| Formula | Symmetry | System | Theory | Remark | Result | experiment |
|---|---|---|---|---|---|---|
| RuCu3Al8 | Pm-3m | Li substituting for Cu, 1 in 6 | HSEsol | - | density of states N(E) averaged over approximately E_F ± 0.4 eV 0.341 states/eV per atom | - |
| (110) ScTiCo₂ surface | Fm3̄m | 4.3-Å-thick slab | optPBE-vdW | doubtful: it includes the strain energy of another functional's geometry | γ_surf 1.61 J/m2 | - |
| In₇GaSe₅S₃ | P3m1 | point defect P_{S} (site 3 of 3), substituted fraction x = 1/12 | r2SCAN+D3(BJ)-ATM | - | total spin moment m_s of the cell 0.996 μ_B; largest on-site spin moment 0.285 μ_B | - |
| dimagnesium titanate | Pbam | - | HSE12s | - | calculated width of the largest electronic gap close to E_F 4.578 eV; calculated highest occupied to lowest unoccupied eigenvalue gap 4.578 eV | - |
| Mg4Pt4ZnIn3 | P-43m | - | r2SCAN+D3(BJ)-ATM | - | volume per atom 20.2 Å3/atom | - |
| La2Sc2Ge2N | I4/mmm | neutral Sc vacancy, 35-atom cell | BLYP | - | density of states N(E) averaged over approximately E_F ± 0.4 eV 0.527 states/eV per atom | - |
| BaCrSn₂F₈ | P1̄ | point defect In_{Sn}, substituted fraction x = 1/6 | LDA+U | - | total spin moment m_s of the cell 11 μ_B; largest on-site spin moment 3.680 μ_B | - |
| Hf₂O | - | (001)-oriented slab, thickness of about 8 Å, with substitution of the outermost Hf by Zr | HSEsol | - | calculated band gap E_g 0.00 eV | - |
| (101̄0) Sc₄Rh₂AuCu surface | R3̄m | 4.0-Å-thick slab | DFT-PBEsol | - | work function Φ 3.25 eV | - |
| (100) Ba₂ScO₄ surface | I4/mmm | 8.3-Å-thick slab | WC | - | work function Φ 4.01 eV | - |
| Sn₄Ge₄SeTe₇ | P1 | point defect Se_{Ge}⁰ (site 1 of 4), 32-atom cell, chemical potentials of the pure elements | WC | doubtful: it includes the strain energy of another functional's geometry | defect formation energy 1.05 eV | - |
| Cd₃Hg₄STe₆ | P1 | point defect In_{Hg} (site 2 of 4), substituted fraction x = 1/8 | SCAN+rVV10 | doubtful: it includes the strain energy of another functional's geometry | energy of substitution 0.06 eV | - |
| (110) Nb₂MnPd surface | P4/mmm | 8.1-Å-thick slab | DFT-r2SCAN | - | γ_surf 2.23 J/m2 | - |
| ScPd₅Al₄ | P4/mmm | - | OFR2 | - | density of states N(E) averaged over approximately E_F ± 0.4 eV 0.433 states/eV per atom | - |
| YAlO3 | Pnma | Pb substituting for Y, 1 in 8 | rSCAN | - | calculated width of the largest electronic gap close to E_F 4.404 eV; calculated highest occupied to lowest unoccupied eigenvalue gap 0.313 eV | - |
| La₂AgCu | Pmn2₁ | - | SG4 | - | density of states N(E) averaged over approximately E_F ± 0.4 eV 0.967 states/eV per atom | - |
| Ag2Cu3 | P4/mmm | (110) surface, 7.9 Å film | DFT-PBEsol | doubtful | density of states N(E) averaged over approximately E_F ± 0.2 eV 0.344 states/eV per atom | - |
| Si4C | C2 | P substituting for Si (site 4 of 5), 1 in 32 | DFT-PBEsol | - | calculated width of the largest electronic gap close to E_F 0.328 eV; calculated highest occupied to lowest unoccupied eigenvalue gap 0.000 eV | Si0.8C0.2 (alloy, amorphous): band gap = 2.0 eV (film, plasma-deposited from SiH4 and C2H4) |
| KBH4 | P42/nmc | (001) surface, 16.3 Å film | DFT-r2SCAN | - | calculated band gap E_g 6.44 eV | - |
| (110) TiPd surface | P4/mmm | 9.9-Å-thick slab | SCAN+rVV10 | - | work function Φ 4.31 eV | - |
| awaruite (Ni₃Fe) | - | (311) surface, 5.3-Å-thick slab | DFT-HSE06 | doubtful: the run may have ended in a false, metastable or unconverged electronic or spin state | total magnetic moment per atom 1.42 μB per atom | - |
| (100) Ni₅Ge surface | C2/m | 3.7-Å-thick slab | r2SCAN+rVV10 | doubtful: it includes the strain energy of another functional's geometry | γ_surf 2.63 J/m2 | - |
| distrontium stannate | P4₂/ncm | point defect Pd_{Sn}, substituted fraction x = 1/4 | DFT-r2SCAN | - | energy of substitution 4.19 eV | - |
| Fe₈Ga | I4/mmm | point defect V_{Fe}⁰ (8-fold site), 27-atom simulation cell | DFT-r2SCAN | - | density of states N(E) averaged over approximately E_F ± 0.4 eV 0.658 states/eV per atom; DOS spin polarization near E_F -47.80 %; total spin moment m_s of the cell 61.14 μ_B; largest on-site spin moment 2.951 μ_B | - |